Computed values

Ni$_{6}$As [R$\bar{3}$] by PBE → calculated bandgap 0.00 eV
Ca$_{2}$CrVO$_{6}$ [P2$_{1}$/c] by r²SCAN+U → calculated bandgap 0.97 eV
HfCo$_{3}$Be$_{2}$ [P6/mmm] by r2SCAN → calculated bandgap 0.00 eV
HgMoO$_{4}$ [C2/c] by HSE06 → calculated bandgap 3.44 eV